First-principles data

compound  space group  method  result
orthorhombic SrSnGe  Pnma  r²SCAN+rVV10  bulk modulus B 29 GPa
monoclinic NiAl4GeO9  Cc  r²SCAN+U  net magnetization 0.0 μ_B/atom
BaFeO4  Pnma  HSE06  calculated lowest direct bandgap 3.43 eV; density ρ 4.62 g/cm³; formation energy with respect to competing phases 182 meV atom⁻¹
orthorhombic Ba2InSb2F(101) slab  P2_12_12_1  r²SCAN+rVV10  E_surf 0.7 J/m2